Calculated properties

We ran DFT-PBEsol on BaSr7Ge16 (space group Pm) and found that its mean bond length between the Ge site and its 3 nearest neighbours is 2.564 Å.
When Ag2Pb2BrCl5 (space group Cm) is calculated with DFT-HSE06 (remark: doubtful), the harmonic average of the effective mass of holes over crystal directions is 1.233 m₀.
When Mg3RhGa2 (space group Immm) (+2% uniaxial strain along [100]) is calculated with HSEsol (remark: doubtful: it relaxed to a cell whose proportions differ from the given one's by over 8%), the average volume per atom is 17.7 A^3/atom.
When HfZrSi2As2 (space group P4mm) is calculated with DFT-r2SCAN, the intrinsic resistivity at 300 K is 19.2 micro-ohm cm.
When Cu2InGaTe4 (space group I-4) is calculated with DFT-r2SCAN, the a-axis lattice constant is 6.130 Å, the lattice parameter c is 12.27 Å, the ρ is 5.922 g/cc, the nearest-neighbor distance averaged over all atoms is 2.615 Å, the min. Cu–1NN distance is 2.572 Å and the longest center-to-vertex distance in the Cu coordination polyhedron is 2.590 Å.
When Ga4In2PSb5 (space group P3m1) (-1.2% biaxial strain in the (11-20) plane) is calculated with DFT-PBEsol, the wavenumber of the lowest-lying optical phonon at the Brillouin zone centre (negative if imaginary) is 23.87 cm-1.
When chalcostibite CuSbS2 (space group Pnma) (-1.6% biaxial strain in the (001) plane) is calculated with DFT-HSE06, the calculated smallest valence-to-conduction band gap at the same k-point is 1.857 eV, the strain-induced change in total energy is 3.394 meV atom⁻¹ and the average in-plane stress (tensile positive) is -1.691 GPa. As measured, unstrained CuSbS2 (Pnma) has a smallest direct gap of 1.6 eV (300 K, optical absorption).
When CaPdF5 (space group C2/c) is calculated with DFT-PBEsol, the calculated VBM–CBM gap is 0.00 eV.
When TeCl3 (space group Cm) (at 2 GPa) is calculated with r2SCAN+rVV10, the calculated smallest valence-to-conduction band gap at the same k-point is 3.015 eV.
We ran MACE-MPA-0 (machine-learned potential) on WCrN (space group P4/nmm) and found that its formation energy from the elements is -0.22 eV per atom.
When beta-Ta2H (space group C222) is calculated with DFT-PBEsol, the intrinsic resistivity at 300 K is 11.1 micro-ohm cm.
When MgAl2Se4 spinel is calculated with DD-RSH-CAM, the calculated VBM–CBM gap is 2.88 eV.
We ran DFT-r2SCAN on Ag2HgGeTe4 (space group I-4) (+0.75% biaxial strain in the (001) plane) (remark: doubtful: the gap is so narrow that the bands may be crossed or inverted) and found that its calculated VBM–CBM gap is 0.07 eV.
We ran rev-vdW-DF2 on Bi2S2Te (space group C2/m) (-0.75% uniaxial strain along [100]) and found that its average volume per atom is 29.3 A^3/atom.
When Zn6S2SeTe3 (space group P3m1) is calculated with Stillinger-Weber (force field), the bulk elastic modulus is 89 GPa.
We ran HSE06+BSE on KNaTa2O6 (space group Fm-3m) (-4.5% biaxial strain in the (001) plane) and found that its Eb^exc of the direct-exciton ground state is 0.453 eV and its index of refraction at 589 nm (excitons included) is 2.279.
When MnScAlS2Se2 (space group P1) is calculated with LDA+U, the highest spin magnetic moment among all atomic sites is 4.500 μ_B.
When Ba2Ag2AsBi (space group P-6m2) is calculated with DFT-r2SCAN, the average volume per atom is 30.7 A^3/atom.
We ran DFT-PBEsol on NbRh5 (space group Cmmm) (+2.4% biaxial strain in the (001) plane) and found that its N(E) within ~0.2 eV of EF is 0.891 states/eV per atom, its strain-induced change in total energy is 21.50 meV atom⁻¹ and its average in-plane stress (tensile positive) is 9.631 GPa.
When CsMgAs (space group C2/m) is calculated with DFT-PBEsol, the average volume per atom is 34.2 A^3/atom.
We ran rVV10 on Hf3TaS6Se2 (space group C2/m) and found that its formation energy from the elements is -1.43 eV per atom.
When Cs2ZnF4 (space group I4/mmm) (on the lattice of Fr2ZnF4) is calculated with DFT-r2SCAN, the nearest-neighbor distance averaged over all atoms is 2.328 Å and the mean bond length between the Cs site and its 9 nearest neighbours is 3.087 Å.
When NbCu2Zn3 (space group P4/mmm) is calculated with DFT-PBEsol, the calculated VBM–CBM gap is 0.00 eV.
We ran SevenNet-l3i5 (machine-learned potential) on CdIn2GeSbAs3 (space group Cm) (-1.5% uniaxial strain along [010]) and found that its strain-induced change in total energy is 1.035 meV atom⁻¹ and its stress along the uniaxial loading direction (positive for tension) is -0.746 GPa.
We ran DFT-PBEsol on KRb3Sr4Bi2As2 (space group Imm2) and found that its electron effective mass is 0.18 m₀.
We ran DFT-PBEsol on YScCu4 (space group C2/m) and found that its average volume per atom is 15.8 A^3/atom.
When MgAu2S4 (space group I4_1/a) is calculated with PBEsol0, the calculated VBM–CBM gap is 2.15 eV.
We ran DFT-PBEsol on Ta3Sn (space group Cmmm) (remark: doubtful: the cell may not be fully relaxed) and found that its a-axis lattice constant is 6.260 Å and its unit-cell parameter b is 6.288 Å.
We ran MACE-MPA-0 (machine-learned potential) on NbCu5 (space group Cmmm) and found that its average volume per atom is 13.1 A^3/atom.
When Sr3CaS2O2 (space group Cmmm) is calculated with MACE-MPA-0+D3(BJ) (machine-learned potential), the Debye temperature from elastic constants is 398.8 K.
We ran SevenNet-l3i5+D3(BJ) (machine-learned potential) on Zr3S2Se4 (space group R3) (at 1.5 GPa) and found that its wavenumber of the lowest-lying optical phonon at the Brillouin zone centre (negative if imaginary) is 70.32 cm-1.
When Cd8S5Te3 (space group P3m1) is calculated with DFT-PBEsol, the calculated VBM–CBM gap is 0.00 eV.